First-principles data

At the DFT (r2SCAN) level, the (10-17) facet of Ac2PS (space group R-3m) shows a work function φ of 2.70 eV.

At the DFT (r2SCAN) level, the (111) surface of Rh2FeGa (space group Fm-3m) shows a work function φ of 4.05 eV.

At the DFT (r2SCAN) level, Ni5GeSb (space group Cmcm) shows a ρ_calc of 8.41 g/cm³, an E_hull (compound itself excluded from the hull) of 68 meV per atom, an E_coh of 4.39 eV per atom and an electronic DOS g(EF) of 0.68 per eV per atom.

According to r2SCAN+rVV10, CaPb2ZnTe2O12 (space group P-3) has a formation energy per atom of -1.43 eV per atom.

According to DFT (r2SCAN), MoO2 (space group P21) has a ρ_calc of 6.59 g/cm³, an E_hull (compound itself excluded from the hull) of 16 meV per atom and an E_coh of 5.86 eV per atom. When MoO2 (P21/c) is measured, the density is 6.534 g/cm³. When MoO2 (monoclinic, P21/c) is measured, the cohesive energy is 5.9898 eV per atom (0 K).

At the DFT (r2SCAN) level, interstitial helium in TiGe2O6 (space group C2/c) shows a binding energy of a single interstitial He atom of -0.31 eV, a volume occupied by a single inserted He atom of 3.5 Å3 and a He-induced change in net cell magnetic moment (one atom added) of 0.00 μB.

According to DFT (r2SCAN), Mn4AlB5 (space group Cmcm) has a site magnetic moment (max.) of 2.35 μB, a magnetic polarization J of 1.15 T, an abs((N_↑ − N_↓)/(N_↑ + N_↓)) at EF of 13 % and an energy advantage of parallel spin alignment over the best alternative arrangement of 5 meV per magnetic atom.

According to hybrid DFT (HSE06), LiMg2AlTeSe3 (space group P-3m1) has a theoretical direct gap Eg^dir of 3.21 eV.

According to r2SCAN+rVV10, ScTiSb (space group Pnma) has a B0 of 96 GPa.

According to r2SCAN+rVV10, the (30-31) surface of Al3SbTe6 (space group P-31c) has a specific surface energy of 0.27 J/m2.

According to r2SCAN+rVV10, Sc3Sb2Te (space group Immm) has a mean atomic volume of 25.2 Å^3/atom.

At the r2SCAN+rVV10 level, the (110) facet of pyrochlore In2Ge2O7 (remark: may be polar) shows a specific surface energy of 1.90 J/m2.

According to r2SCAN+rVV10, YbZrS3 (space group R-3) has a magnetic moment of 0.00 Bohr magnetons per atom.

According to DFT (r2SCAN), SrGa2O4 (space group Pnma) has a magnetic moment of 0.00 Bohr magnetons per atom.

According to r2SCAN+rVV10, the (010) facet of Li2CdGeS4 (space group Pmn21) (against: water) has an ionization potential (semilocal DFT) of 6.26 eV and a CBM depth below vacuum (semi-local functional) of 3.43 eV.

According to DFT (r2SCAN), the (0001) facet of Zr12Pb5C8 (space group P63/mmc) has a ΔE_ads of undissociated H2O at the r²SCAN level of -0.10 eV.

According to DFT (r2SCAN), LiCoP (space group P4/nmm) has a mean atomic volume of 13.1 Å^3/atom.

At the DFT (r2SCAN) level, KLaF4 (space group P-6) shows a B0 of 65 GPa.

At the DFT (r2SCAN) level, CoGe2Si2 (space group P4bm) shows a formation energy per atom of 0.03 eV per atom.

According to DFT (r2SCAN), the neutral oxygen vacancy in HfGeO4 (space group I41/a) (O-rich regime) has a ΔEf of 4.49 eV.

According to r2SCAN+rVV10, Sr3Ag2S4 (space group R-3m) has a magnetic moment of 0.00 Bohr magnetons per atom.

According to DFT (r2SCAN), HfTa2 (space group C2/m) has a rigidity modulus of 45 GPa and an elastic modulus of 123 GPa.

According to DFT-LDA, AcNiIrGa2 (space group P4/nmm) has a B0 of 126 GPa.

According to r2SCAN+rVV10, B4As3P (space group Pmn21) has a magnetic moment of 0.00 Bohr magnetons per atom.

According to G0W0 from r2SCAN, with spin-orbit coupling where it matters, at 300 K, Zr2O(AsO4)2 (space group Cmce) (start: r²SCAN, carriers: electrons) has an electron DOS effective mass (G0W0) of 5.16 m₀.

At the the study of doping limits (r2SCAN, against HSE06's band edges) level, Mg2CdZnO4 (space group I-42m) shows an n-type Fermi-level pinning position below the conduction band edge of -1.43 eV and a p-type pinning energy relative to the VBM of 0.26 eV.

At the DFT (r2SCAN) level, Ba4BiAuGa6Se10S6 (space group Pm) shows a formation energy per atom of -1.15 eV per atom.

According to DFT (r2SCAN), the (01-13) facet of NaSrCaNF2 (space group P3m1) has a specific surface energy of 0.58 J/m2.

At the band alignment (HSE06, as a correction to r2SCAN+rVV10) level, the (010) facet of monoclinic Cu2SiS3 (space group Cc) (against: water) shows a HER driving force of conduction-band electrons at pH 7 from HSE06 of 0.56 eV, an E(O₂/H₂O) − EV (HSE06, pH 7) of 0.72 eV and a lower of the HER and OER driving forces at pH 7 for the most stable facet (HSE06) of 0.56 eV.

At the r2SCAN+rVV10 level, GdMg3Be(BF4)7F4 (space group P1) shows a theoretical band gap of 5.39 eV.

At the DFT (r2SCAN) level, Ag14Hg7RuSi6O28 (space group C2) (remark: with spin-orbit coupling) shows an E_hull (compound itself excluded from the hull) of 103 meV per atom.

According to DFT (r2SCAN), TaWCuAl3 (space group P63mc) has a theoretical band gap of 0.00 eV.